Simulation summary

## O interstitial solute at the 70° (10 -6 -4 1)/(8 -6 -2 -9) asymmetric GB in hcp-Ru, MLFF-screened site, rank 115 out of 137 counting from the most stable, areal solute concentration 0.99 atoms/nm²
DFT-r2SCAN results
nearest-neighbour O–Ru spacing (minimum): 2.03 Å
Bader charge of the O solute: -0.98 e
Voronoi volume of the oxygen solute atom: 11.2 Å³